DFT results

* the aqueous equilibrium [Co(H2O)6]²⁺ + C5H7O2⁻ ⇌ [Co(C5H7O2)(H2O)4]⁺ + 2 H2O, ligand, in any protonation state: acetylacetonate: r2SCAN-D4/SMD//B3LYP-D4 with no outer waters (remark: the same calculation in ωB97M-V/SMD missed its lab check; the method's mean absolute error on like measurements is 8.8 log units) binding constant expressed as log10 K at 25 °C 15.3